Calculated properties

| compound | symmetry | measured | method | result |
|---|---|---|---|---|
| Sr2CaV2O8 | R-3m, rhombohedral | - | r2SCAN | Ca quadrupolar coupling constant CQ (absolute value) 4.82 MHz; Ca NQR frequency ν_NQR (highest line) 1.03 MHz; EFG Vzz (V) -0.22 ×10²¹ V/m²; V quadrupolar asymmetry parameter ηQ 0.00; V quadrupolar coupling constant CQ (absolute value) 0.278 MHz; V NQR frequency ν_NQR (highest line) 0.060 MHz |
| Na2Cr2TaSe6 | C2/m, monoclinic | - | r2SCAN | volume per atom 23 Å3/atom |
| AgRhMo2O8 | P-3m1 | - | r2SCAN | electronic band gap at the r2SCAN level without SOC 1.92 eV |
| C10H10N2NaO4ReS2 | P-1, triclinic | - | r²SCAN+rVV10 | energy above the ground-state hull 172 meV per atom; E_coh 5.00 eV/atom; ρ 2.58 g cm⁻³; formation enthalpy with spin-orbit coupling -0.442 eV/atom |
| Sr2As | Pnnm, orthorhombic | - | r²SCAN+rVV10 | As quadrupolar coupling constant CQ (absolute value) 27.9 MHz; As NQR frequency ν_NQR (highest line) 14.9 MHz |
| Ca3Au3In | C2/m, monoclinic | - | r2SCAN | N_3d(EF) of Ca in states/(eV·Ca atom) 0.41; N_5d(EF) of Au in states/(eV·Au atom) 0.058; N_5s(EF) of In in states/(eV·In atom) 0.073; N_5p(EF) of In in states/(eV·In atom) 0.79 |
| ScAu2In2 | Pmmn, orthorhombic | - | r2SCAN | real relative permittivity (n² − k²) at 633 nm -4.6; ε″(633 nm) 32 |
| Cr3PdN | P-4m2 | - | r2SCAN | mean Bader basin volume V_Bader of Cr 10.7 Å3; mean Bader basin volume V_Bader of Pd 20.8 Å3; mean Bader basin volume V_Bader of N 9.7 Å3 |
| Ti3NiRh2Ga3 | P-62m | - | r2SCAN | CIELAB lightness 79; CIELAB a* 1; yellowness (b*) -1; CIE 1976 a,b chroma 1 |
| C19H20INO3 | P1, triclinic | - | r²SCAN+rVV10 | elastic stiffness constant C11 45.6 GPa; elastic stiffness constant C12 18.5 GPa; elastic stiffness constant C13 6.5 GPa; elastic stiffness constant C22 14.9 GPa; elastic stiffness constant C23 5.4 GPa; elastic stiffness constant C33 22.6 GPa |
| MgCuAl3 | P2_1/m, monoclinic | - | r2SCAN | volume-normalized absorption cross section of a small nanosphere in water (400–700 nm) 6.2 μm²/μm³; volume-normalized absorption cross section of a small nanosphere in water (700–1350 nm) 1.7 μm²/μm³ |
| Y3MgZn | Cmcm, orthorhombic | - | r2SCAN | mean Bader basin volume V_Bader of Y 23.8 Å3; mean Bader basin volume V_Bader of Mg 26.4 Å3; mean Bader basin volume V_Bader of Zn 34.6 Å3 |
| Rb2Li2CeO4 | C2/m | - | r2SCAN | electronic band gap at the r2SCAN level without SOC 2.60 eV |
| Zn2TiO4 | Fd-3m | optical gap = 3.44 eV (cubic inverse spinel, direct Tauc plot, phase assigned within multiphase powder, diffuse reflectance Tauc plot) | HSE06 | calculated direct gap Eg^dir 5.33 eV; calculated SOC-corrected band gap 5.15 eV |
| Sc4CuZn2Ga | R-3m | - | r2SCAN | EFG Vzz (Cu) 0.62 ×10²¹ V/m²; Cu quadrupolar asymmetry parameter ηQ 0.00; Cu quadrupolar coupling constant CQ (absolute value) 3.30 MHz; Cu NQR frequency ν_NQR (highest line) 1.65 MHz; EFG Vzz (Zn) 0.35 ×10²¹ V/m²; Zn quadrupolar asymmetry parameter ηQ 0.00 |
| BaCu2HfSe4 | I222, orthorhombic | - | r²SCAN+rVV10 | pressure derivative of the band gap -138 meV/GPa; calculated dE_g/d ln V 4.39 eV; calculated dE_g^dir/d ln V 3.15 eV; bulk modulus under hydrostatic loading 31.9 GPa |